| formula | symmetry | case | functional | remark | result | observed |
|---|---|---|---|---|---|---|
| Au₂CO₃ | P2₁/m | - | sX-LDA | - | theoretical E_g^dir 2.517 eV | - |
| Cd₅FeY | P4/mmm | - | MACE-MPA-0 (machine-learned potential) | not the ground state | formation energy -0.02 eV per atom | - |
| Nb₂MgS₄ | Imm2 | pressure: 4 GPa | GLLB-SC | - | theoretical bandgap energy 0.61 eV | - |
| higher manganese silicide Mn₄Si₇ | - | -0.8% [001] uniaxial strain | HISS | - | theoretical bandgap energy 1.56 eV | unstrained Mn4Si7 (P-4c2): band gap = 0.6 eV (from intrinsic conduction above 500 C, compositions MnSi1.73 to MnSi1.75) |
| C4H4Cl2 | P-1 | at 6 GPa | HSE06+D3 | - | electron effective mass 0.72 mₑ | - |
| Zn₂BaSi₂O₇ | Cmcm | - | HSE06 | - | theoretical E_g^dir 5.415 eV; median ħω of optical transitions 13.42 eV | - |
| Pt₃Hf₂Si₄ | P3̄m1 | - | r2SCAN | - | theoretical bandgap energy 0.00 eV | - |
| Al₃Co₄Si | P4/mmm | - | r2SCAN | - | elastic modulus C13 145.7 GPa; elastic modulus C33 297.4 GPa; elastic modulus C44 153.2 GPa; maximum local spin moment 0.725 μB; orbital moment of the most magnetic element 0.008 μB; ν_H 0.249 | - |
| Sr₂NaKCl₆ | R3 | biaxially strained by -1.6% in the (101̄0) plane | HSE06 | - | theoretical bandgap energy 6.66 eV | - |
| Zr₂Hf₂S₇Se | P3m1 | uniaxially strained by +2% along [0001], zero transverse strain | HSE06+D3 | - | electron effective mass 0.64 mₑ | - |
| Ni11Si5 | Pm-3m | - | MACE-MPA-0 (machine-learned potential) | - | formation energy -0.39 eV per atom | - |
| TiSi | Cmmm | +1% [001] uniaxial strain | PBEsol+DMFT | - | largest local d moment surviving at long times in the paramagnet 0.078 μB; largest instantaneous d-electron local moment 1.618 μB; quasiparticle mass renormalisation 1.135 | - |
| MoFe3B4 | Pm | - | r2SCAN | - | DOS near E_F (about ±0.4 eV) 0.442 states/eV per atom; spin polarization P close to the Fermi level -40.82 %; maximum local spin moment 2.559 μB | - |
| Ni₃PdGeSi₃ | R3 | -2% [112̄0] uniaxial strain | r2SCAN | - | volume per atom 12.3 Å³/atom | - |
| CoF3 | Pm-3m | - | MACE-MPA-0 (machine-learned potential) | - | bulk elastic modulus 68 GPa | - |
| Mg2CdAs2O8 | P-1 | on the lattice of Mg2CuAs2O8 | PBEsol | doubtful | electron effective mass 0.37 mₑ | - |